Computed values

[r²SCAN+rVV10] clean InN(10-10), neutral Sc atom on In's site, 1.61 nm² cell: Bader atomic charge of Sc in layer 1 = 1.86 e, QTAIM charge of the Sc atom in the second atomic layer = 1.90 e, Bader charge of the Sc atom in the third atomic layer = 1.91 e, Bader charge of the Sc atom in the fourth atomic layer = 1.91 e, Sc Bader charge, sixth atomic layer = 1.92 e